{"formula": "Be1 Cu2 Se4 Si1", "sg": "I-4, tetragonal", "xc": "r2SCAN", "D_calc [g/cm^3]": 5.07, "ΔE vs. competing phases [meV per atom]": 3, "cohesive energy Ec [eV per atom]": 3.81}
{"formula": "O3 Sr1 Zn2", "sg": "Immm, orthorhombic", "xc": "r2SCAN+rVV10", "volume [Å^3/atom]": 12}
{"formula": "C1 N1 Ti2", "sg": "P4/mmm, tetragonal", "case": "Ca as a dilute alloying solute", "xc": "r2SCAN", "enthalpy of dissolution per Ca atom [eV]": 0.87, "Ca solution enthalpy at saturation [eV]": 1.59, "misfit volume of Ca [Å3]": 7.6}
{"formula": "alpha-Co2P2O7", "sg": "P21/c", "xc": "HSE06", "ΔEf [eV per atom]": -2.1}
{"formula": "BaYCuS3", "sg": "Cmcm", "case": "(010) surface", "xc": "RPBE", "remark": "on (010), C next to Ba, O to Ba and S", "DFT-RPBE CO2 dissociation barrier starting from the gas-phase molecule [eV]": 2.726, "DFT-RPBE CO2 dissociation barrier relative to the adsorbed molecule [eV]": 2.92, "ETS for CO2 dissociation in RPBE [eV]": 2.73}
{"formula": "Co2(HPO2S)(HPO3)·2H2O", "sg": "Pca21", "xc": "r2SCAN+rVV10", "sliding barrier ΔE_slide [meV Å⁻²]": 13.18, "sliding energy barrier (higher value if there are two interlayer gaps) [meV Å⁻²]": 13.18}
{"formula": "Ir3 Ni1 Si2", "sg": "P2_1/m, monoclinic", "xc": "r2SCAN", "rms electron velocity at the Fermi level [10⁵ m/s]": 2.86, "Drude plasma frequency for E ∥ a [eV]": 2.88, "plasma frequency along the b axis [eV]": 3.27, "plasma frequency along the c axis [eV]": 2.77}
{"formula": "Gd3InN", "sg": "Pm-3m", "case": "(210) surface", "xc": "r2SCAN", "workfunction [eV]": 3.1}
{"formula": "Ti2V2Ru", "sg": "I4/mmm", "xc": "OFR2", "net spin moment [μB/atom]": 0.0}
{"formula": "As1 Dy1 Pt1", "sg": "P6_3/mmc, hexagonal", "xc": "r2SCAN", "remark": "4f levels left out", "calculated band gap [eV]": 0.0}
{"formula": "ZrGe", "sg": "Pnma", "case": "(001) surface", "xc": "r2SCAN", "workfunction [eV]": 3.8}
{"formula": "BiPd2Te3", "sg": "P-3m1", "xc": "r2SCAN", "shear modulus [GPa]": 20, "E [GPa]": 55}
{"formula": "Ba8 Hf1 O24 Sn7", "sg": "I4/mmm, tetragonal", "xc": "r2SCAN", "bulk modulus B0 [GPa]": 160}
{"formula": "BaGdO2", "sg": "R-3m", "xc": "r2SCAN", "shear modulus [GPa]": 64, "E [GPa]": 159}
{"formula": "chalcopyrite CuGaTe2", "xc": "an optimally tuned hybrid (PBE-based)", "tuned percentage of short-range HF exchange [%]": 27.7, "WF spread Ω for the orbital used to tune the hybrid [Å²]": 7.12}
{"formula": "Ga1 O3 Sn1", "sg": "P-31m, trigonal", "xc": "r2SCAN", "shear modulus [GPa]": 41, "E [GPa]": 109}
{"formula": "Ba1 In2 Pt3", "sg": "P6/mmm, hexagonal", "case": "(10-10) slab", "xc": "r2SCAN", "γ_surf [J m⁻²]": 0.9}
{"formula": "Tl6Si2O7", "sg": "P-3", "xc": "DD-r2SCANH with spin-orbit coupling", "DD-r2SCANH minimum direct gap minus fundamental gap [eV]": 0.02}
{"formula": "F5 Mo1 O1 Tl2", "sg": "I4mm, tetragonal", "case": "(1 0 0) slab", "xc": "HSE06, as a correction to r2SCAN+rVV10", "remark": "the crystal distorts in a learned potential", "IP (HSE06, most stable facet) [eV]": 6.52, "electron affinity χ calculated with HSE06 [eV]": 3.42}
{"formula": "Ag8 F28 Ga4 Mg3 Ta1", "sg": "P1, triclinic", "xc": "HSE06", "calculated band gap [eV]": 1.8}
{"formula": "HoGeSi", "sg": "Cmcm", "xc": "r2SCAN", "D_calc [g/cm^3]": 7.20, "ΔE vs. competing phases [meV per atom]": 62, "Fermi-level density of states [per eV per atom]": 0.39}
{"formula": "As4Te3Se3", "sg": "Cm", "xc": "HSE06", "calculated band gap [eV]": 0.7, "experiment": "As2Se1.5Te1.5 (alloy, amorphous): optical gap = 0.94 eV (optical absorption edge)"}
{"formula": "Au1 Cu1 Ga2 O4", "sg": "P-6m2, hexagonal", "xc": "r2SCAN", "electron DOS mass [mₑ]": 0.47, "density of states effective mass of holes mdh [mₑ]": 4.63, "smallest splitting between the lowest and next conduction bands near the conduction band minimum [eV]": 1.37, "lightest principal electron mass [mₑ]": 0.35, "electron effective mass in the heaviest direction [mₑ]": 0.56, "energy separation between the CBM and the opposite-spin conduction band edge [eV]": 0.00}
{"formula": "O16 Sn7 V1", "sg": "Immm, orthorhombic", "xc": "r2SCANh", "volume [Å^3/atom]": 12}
{"formula": "Bi1 F1 S2 Sr1", "sg": "P4/nmm, tetragonal", "xc": "r2SCAN+rVV10", "net spin moment [μB/atom]": 0.0}
{"formula": "α-ZnP2O6", "sg": "C2/c, monoclinic", "xc": "HSE06", "calculated direct band gap [eV]": 7.07, "D_calc [g/cm^3]": 3.55, "ΔE vs. competing phases [meV per atom]": 10, "experiment": "ZnP2O6 (amorphous): density = 2.88 g/cm³ (melt-quenched glass)"}
{"formula": "Ge1 La2 Se1", "sg": "P4/mmm, tetragonal", "case": "(1 1 0) slab", "xc": "the study of adsorption in HSE06+D4 (starting from r2SCAN+rVV10's structures)", "ΔE_ads of O (HSE06-D4) [eV]": -1.09, "ΔE_ads of S (HSE06-D4) [eV]": -2.14, "ΔE_O* − ΔE_S* at the HSE06-D4 level [eV]": 1.052}
{"formula": "RhGaGe", "sg": "P21/m", "case": "(101) surface", "xc": "r2SCAN", "γ_surf [J m⁻²]": 0.9}
{"formula": "ordered MgTe0.75Se0.25", "sg": "P-4m2, tetragonal", "case": "(1 0 0) slab", "xc": "r2SCAN+D3", "semi-local DFT ionization potential (IP) [eV]": 6.14, "electron affinity Eea calculated with a semilocal XC functional [eV]": 3.30}
{"formula": "Al1 In2 N3", "sg": "Cmc2_1, orthorhombic", "case": "lithium interstitial defect (Li_i)", "xc": "r2SCAN", "ΔV_rel(Li_i) [Å3]": 8.5, "change in total magnetic moment of the cell on adding one Li atom [μB]": 0.00}
{"formula": "double perovskite Ca2CoTeO6", "xc": "r2SCAN+U", "volume [Å^3/atom]": 12}
{"formula": "BiGe3Te6", "sg": "P-1", "xc": "r2SCAN+rVV10", "calculated band gap [eV]": 0.0}